Calculated properties

| formula | symmetry | system | functional | result |
|---|---|---|---|---|
| intermetallic PtAg$_{8}$ | I4/mmm, no. 139 | - | HSE06 | theoretical bandgap energy 0.0 eV |
| ordered Sn$_{0.25}$Si$_{0.75}$ | P$\bar{3}$m1, no. 164 | +4.5% uniaxial strain along [0001] | GFN1-xTB (tight binding) | energy relative to the unstrained structure 18.17 meV per atom; uniaxial stress σ (positive in tension) 5.073 GPa |